ligand dissociation Al(N(CH3)2)2F(ad) → Al(N(CH3)2)F(ad) + N(CH3)2(ad) on Al3Ti(110) (Al-terminated) | r²SCAN+rVV10//rev-vdW-DF2 (remark: the same calculation in rev-vdW-DF2 missed its lab check) | Ea from the adsorbed reactant: 0.98 eV | transition-state energy referenced to the vapour-phase reactant: -2.10 eV
transfer of one CH3NC(CH3)NCH2 ligand from adsorbed Ir(CH3NC(CH3)NCH2)(CO)2 onto the Al/Ir-terminated IrAl(110) surface to leave adsorbed Ir(CO)2 | optB88-vdW//rev-vdW-DF2 (remark: the same calculation in rev-vdW-DF2 missed its lab check) | Ea from the adsorbed reactant: 0.45 eV